Compound; System; Method; Remark; Log10 of the equilibrium fractional coverage by the intact molecule, ignoring reactions (250 °C)
bare Cu(111); "RuO4 adsorbed on a full inhibitor layer of butyl(dimethylamino)dimethylsilane (bound by SiMe2(nBu)(NMe2) → SiC8H20N* + ½ H2; 1.3 per nm²), less one molecule per cell,, 1.48 nm² cell, gas at 10 Pa"; transition-state theory on r2SCAN+rVV10; "not checked against measurements; a better pose may have been missed; with estimated vibrations"; 0.0
bare W(110) slab; "H2 adsorbed on a full inhibitor layer of methanethiol (bound by MeSH → CH3S* + ½ H2; 8.1 per nm²), 1.48 nm² cell, gas at 10 Pa"; transition-state theory on rev-vdW-DF2//r2SCAN+rVV10; r2SCAN+rVV10 missed its lab check on layers' densities and losses; -8.0